Within CCSD(T) with measured sublimation enthalpies, the reaction 3 MoO2Br2(g) + 8 CH3OH(g) → Mo(s) + 2 MoOBr3(g) + 8 HCHO(g) + 4 H2(g) + 4 H2O(g) is found to have a reaction enthalpy at 298 K of 6.89 eV.

Within ωB97M-V with measured sublimation enthalpies, solid tungsten formation via WCl$_{5}$(g) + 5/2 CH$_{3}$CH(CH$_{3}$)OH(g) → W(s) + 5/2 CH$_{3}$C(CH$_{3}$)O(g) + 5 HCl(g) (remark: this method missed its lab check) is found to have a reaction enthalpy at 298 K of 1.26 eV.

the reaction Ni(tmeda)Cl2(g) + HCOOH(g) → Ni(s) + tmeda(g) + CO2(g) + 2 HCl(g) (tmeda: tetramethylethylenediamine) was studied in CCSD(T) with measured sublimation enthalpies, where its reaction enthalpy at 298 K equals 1.35 eV.

Within CCSD(T) with measured sublimation enthalpies, the reaction Ir(cod)Cp(g) + 67/2 N2O(g) → Ir(s) + 12 CO2(g) + CO(g) + 67/2 N2(g) + 17/2 H2O(g) (cod: 1,5-cyclooctadiene) is found to have a reaction enthalpy at 298 K of -103.31 eV.